| crystal | system | functional | near-Fermi-level density of states (DOS, window half-width ≈ 0.2 eV) [states/eV per atom] | energy relative to the unstrained structure [meV/atom] | tension-positive uniaxial stress [GPa] |
|---|---|---|---|---|---|
| alpha-WP2 | +2.4% uniaxial deformation along [001], cell otherwise fixed | LDA | 0.249 | 10.03 | 9.229 |